Calculated properties

five-coordinate site of ScF$_3$(100), top Sc atom (originally bonded to 5 F) carrying 3 CH3 (the surface has 3 F fewer), 1.62 nm² cell / r2SCAN+rVV10 / Bader charge of the Sc atom 2.08 e / total Bader charge of the ligands -1.72 e / outward displacement of the Sc atom 0.96 Å / length of the Sc atom's shortest bond to the surface 2.04 Å / number of the Sc atom's remaining bonds to the surface 3